Simulation summary

[DFT-PBEsol] Sr2MgAu, slab model of the (110) surface, ~8 Å thick, indexed on the ordered crystal's axes, outermost Au replaced by Ag: work function φ = 2.68 eV
[r2SCAN+rVV10] Ni3Au2CuSn6 (space group P-3m1), neutral vacancy on the gold sublattice, supercell of 36 atoms: D(E) averaged from about 0.4 eV below to about 0.4 eV above EF = 0.426 states/eV per atom
[DFT-r2SCAN] Cd4Se3S (space group P-43m): mixing energy relative to CdS and CdSe in the F-43m structure = 4.026 meV atom⁻¹
[DFT-r2SCAN] SrPdNiSb2(100) surface (space group P4/nmm), t_film = 9.0 Å: surface energy per unit area = 0.69 J m⁻²
[DFT-r2SCAN] Pt3AuZn4(110) surface (space group P4/mmm), t_film = 6.0 Å: surface energy per unit area = 1.54 J m⁻²
[TM] SrMg5 (space group P6/mmm), calcium-for-strontium substitution, 1 in every 12 substituted: D(E) averaged from about 0.4 eV below to about 0.4 eV above EF = 0.585 states/eV per atom
[PET-OMAD-S (machine-learned potential)] HfTiCo2Cu2Al2 (space group P-4m2), neutral vacancy on the aluminum sublattice (8-fold site), 32-atom simulation cell, with respect to the elemental phases: E_f = 3.35 eV
[DFT (LDA)] Ga2Se2Te (space group I4_1md), zinc-for-gallium substitution, 1 in every 16 substituted (remark: doubtful): total magnetic moment per cell = 0.491 μB, maximum site-projected spin moment = 0.201 μB
[r2SCAN+D3(BJ)-ATM] Y3ScC2Se2(11-20) surface (space group P3m1), t_film = 5.5 Å (remark: doubtful: it includes the strain energy of another functional's geometry): surface energy per unit area = 1.69 J m⁻²
[DFT-PBEsol] Pd3AuP8 (space group R-3), neutral boron interstitial, 24-atom simulation cell, with respect to the elemental phases: E_f = 2.33 eV
[DFT-r2SCAN] Mg13Co (space group C2/m), neutral vacancy on the magnesium sublattice (site 2 of 5), supercell of 28 atoms: average displacement of first-nearest-neighbor atoms away from the defect site = -0.066 Å, largest displacement of a host atom = 0.426 Å
[AM05] anti-ThCr2Si2-type La2BiO2: D(E) averaged from about 0.4 eV below to about 0.4 eV above EF = 0.174 states/eV per atom